First-principles data

Within optB88-vdW//rev-vdW-DF2, the reaction Ti(CH3NCH2)(N(CH3)2)* → Ti(N(CH3)2)* + CH3NCH2* on Si/Ti-terminated C54-TiSi2(131) (axes a < b < c) (remark: the same calculation in rev-vdW-DF2 missed its lab check; the barrier may be too low, as DFT didn't follow the whole path) is found to have an activation barrier from the adsorbed reactant of 1.65 eV. Within RPBE//rev-vdW-DF2, scission of surface-bound CCO into surface-bound CO and a carbon adatom on Mo(110) is found to have an activation barrier from the adsorbed reactant of 0.64 eV. Within r2SCAN+rVV10//rev-vdW-DF2, the reaction W(CH3NCH2)* → W* + CH3NCH2* on Si-terminated tetragonal WSi2(112) (remark: the same calculation in rev-vdW-DF2 missed its lab check; an earlier saddle may be higher) is found to have an activation barrier from the adsorbed reactant of 1.65 eV. Within RPBE//rev-vdW-DF2, the reaction Ru(EtCp)2* → Ru(EtCp)* + (EtCp)* on Ru/Si-terminated CsCl-type RuSi(110) (remark: the saddle is mainly another motion than the bond's breaking; the reactant is unbound in this method, so this means little) is found to have an activation barrier from the adsorbed reactant of 2.57 eV. Within rev-vdW-DF2, the reaction IrCp(CO)2* → Ir(CO)2* + (Cp)* on Ir(211) (remark: this method missed its lab check; a pose with a barely broken bond is lower; the barrier may be too low, as DFT didn't follow the whole path; it probably has a faster way to split; an earlier saddle may be higher; the top lies below the separated reactants or products) is found to have an activation barrier from the adsorbed reactant of -0.06 eV. scission of surface-bound CHNH2 into surface-bound NH2 and CH on Co(0001) was studied in RPBE//rev-vdW-DF2, where its activation barrier from the adsorbed reactant equals 0.77 eV. Within optB88-vdW//rev-vdW-DF2, scission of surface-bound CCCHCHC(C)CC into surface-bound CHCHCC and CCCC on Ru(10-15) (remark: the same calculation in rev-vdW-DF2 missed its lab check) is found to have an activation barrier from the adsorbed reactant of 1.45 eV. the surface reaction SiClCH2CHCH2* → SiCH2CHCH2* + Cl* on the Si-terminated MnP-type RhSi(011) surface (axes b < a < c) was studied in optB88-vdW//rev-vdW-DF2 (remark: the same calculation in rev-vdW-DF2 missed its lab check), where its activation barrier from the adsorbed reactant equals 0.26 eV. CHNH* dissociation to CNH* + H* on Ni-terminated δ-Ni2Si(100) (cell axes ordered b < a < c) was studied in optB88-vdW//rev-vdW-DF2 (remark: the same calculation in rev-vdW-DF2 missed its lab check), where its activation barrier from the adsorbed reactant equals 1.10 eV. Within RPBE//rev-vdW-DF2, the surface reaction TiH(CH3)Cl2* → Ti(CH3)Cl2* + H* on the Al-terminated γ-TiAl(110) surface is found to have an activation barrier from the adsorbed reactant of 0.53 eV. Within RPBE//rev-vdW-DF2, Si2H6* → 2 SiH3* on Cl-precovered Rh(111) (4.0 Cl/nm²) (lateral cell area: 1.01 nm²) (remark: it may split as it lands; the path may rise further; only an estimate, as no saddle converged; further bonds break past the saddle; the reactant is unbound in this method, so this means little) is found to have an activation barrier from the adsorbed reactant of 0.12 eV. the reaction Al(N(CH3)2)2(Cp)* → Al(N(CH3)2)2* + (Cp)* on Al/Co-terminated CoAl(110) was studied in rev-vdW-DF2 (remark: this method missed its lab check; the program warned about an electronic state), where its activation barrier from the adsorbed reactant equals 0.48 eV. Within RPBE//rev-vdW-DF2, cyclo[CH2CH2CH2CHCH]_ads → cyclo[CH2CH2CHCHCH]_ads + H_ads at the nickel (111) surface (remark: the reactant is unbound in this method, so this means little) is found to have an activation barrier from the adsorbed reactant of 0.54 eV. Within RPBE//rev-vdW-DF2, Cl scission step SiCl3OC(CH3)(CHC(CH3)(O))* → SiCl2OC(CH3)(CHC(CH3)(O))* + Cl* on the Co/Si termination of CoSi(100) (remark: a lower, chelated state may have been missed) is found to have an activation barrier from the adsorbed reactant of 0.69 eV. loss of one H atom from adsorbed COOH to the surface, forming CO2* and H*, on Al-terminated Al3Ta(110) was studied in r2SCAN+rVV10//rev-vdW-DF2 (remark: the same calculation in rev-vdW-DF2 missed its lab check; further bonds break past the saddle), where its activation barrier from the adsorbed reactant equals 0.96 eV. NiI2(ads) → NiI(ads) + I(ads) on NiSi(111) with mixed Ni/Si termination was studied in optB88-vdW//rev-vdW-DF2 (remark: the same calculation in rev-vdW-DF2 missed its lab check), where its activation barrier from the adsorbed reactant equals 0.07 eV. the dissociation of MoO(NH2)Cl4* into MoOCl4* and NH2* on Mo/N-terminated β-Mo2N(001) was studied in r2SCAN+rVV10//rev-vdW-DF2 (remark: the same calculation in rev-vdW-DF2 missed its lab check; may include the slab's own magnetism; the barrier may be too low, as DFT didn't follow the whole path), where its activation barrier from the adsorbed reactant equals 0.59 eV. the reaction Ti(CH3)Cp2* → Ti(CH3)(Cp)* + (Cp)* on Al-terminated Al3Ti(110) was studied in rev-vdW-DF2 (remark: this method missed its lab check; DFT didn't follow the whole path), where its activation barrier from the adsorbed reactant equals 1.26 eV. loss of one H atom from adsorbed Mo(OH) to the surface, forming MoO* and H*, on Si-terminated Mo3Si(110) was studied in r2SCAN+rVV10//rev-vdW-DF2 (remark: the same calculation in rev-vdW-DF2 missed its lab check; the barrier may be too low, as DFT didn't follow the whole path), where its activation barrier from the adsorbed reactant equals 1.50 eV. Within rev-vdW-DF2, loss of one O atom from adsorbed CH3O to the surface, forming CH3* and O*, on Si-terminated CoSi2(111) (remark: this method missed its lab check) is found to have an activation barrier from the adsorbed reactant of 1.84 eV. the reaction Ir(Cp)* → Ir* + (Cp)* on Al/Ir-terminated IrAl(110) was studied in RPBE//rev-vdW-DF2 (remark: DFT didn't follow the whole path), where its activation barrier from the adsorbed reactant equals 1.93 eV. Within rev-vdW-DF2, CHCO(a) → CCO(a) + H(a) on the Cu(111) facet (remark: this method missed its lab check) is found to have an activation barrier from the adsorbed reactant of 0.90 eV. the reaction W((CH3)3CN)2(N(CH3)2)2* → W((CH3)3CN)2(N(CH3)2)* + N(CH3)2* on W(110) was studied in r2SCAN+rVV10//rev-vdW-DF2 (remark: the same calculation in rev-vdW-DF2 missed its lab check), where its activation barrier from the adsorbed reactant equals 0.18 eV and its energy of the transition state relative to the gas-phase reactant equals -5.01 eV. CH3OH(ads) → CH3O(ads) + H(ads) on TiN(100) with mixed N/Ti termination was studied in optB88-vdW//rev-vdW-DF2 (remark: the same calculation in rev-vdW-DF2 missed its lab check), where its activation barrier from the adsorbed reactant equals 0.41 eV and its energy of the transition state relative to the gas-phase reactant equals -0.38 eV.